Computed values

Q: What does r²SCAN give for KHSO4 (P1)?
A: The volumetric mass density is 2.36 g/cm^3 and the atomisation energy per atom is 4.15 eV atom⁻¹.
Measurements on KHSO4 (mercallite, Pbca) find a density of 2.3 g/cm³.

Task: estimate the r2SCAN+rVV10 result for HgZnF4 (I41/a).
Answer: volumetric mass density 7.39 g/cm^3 and atomisation energy per atom 3.10 eV atom⁻¹

Q: What does r²SCAN give for W2NaN3 (R3m)?
A: The volumetric mass density is 11.29 g/cm^3, the energy above the convex hull of competing phases is -92 meV/atom, the atomisation energy per atom is 5.87 eV atom⁻¹ and the N(EF) is 0.13 per eV per atom.

Q: What does r²SCAN give for LiRh8 (P-3m1) (no spin)?
A: The volumetric mass density is 11.20 g/cm^3, the atomisation energy per atom is 5.00 eV atom⁻¹ and the N(EF) is 1.115 per eV per atom.

Q: What does r²SCAN give for AgYAs (P4/nmm)?
A: The volumetric mass density is 6.82 g/cm^3, the energy above the convex hull of competing phases is 88 meV/atom, the atomisation energy per atom is 4.41 eV atom⁻¹ and the N(EF) is 0.26 per eV per atom.

Task: estimate the r²SCAN result for Lu6MnSb2 (P-62m).
Answer: volumetric mass density 9.72 g/cm^3, energy above the convex hull of competing phases -40 meV/atom, atomisation energy per atom 4.42 eV atom⁻¹ and N(EF) 0.47 per eV per atom

Q: What does r²SCAN give for CoNpGe2 (Cmcm)?
A: The volumetric mass density is 10.29 g/cm^3, the energy above the convex hull of competing phases is -24 meV/atom, the atomisation energy per atom is 4.71 eV atom⁻¹ and the N(EF) is 0.57 per eV per atom.

Q: What does r²SCAN give for K2AsF7 (C2/m)?
A: The volumetric mass density is 3.01 g/cm^3, the energy above the convex hull of competing phases is 50 meV/atom and the atomisation energy per atom is 3.72 eV atom⁻¹.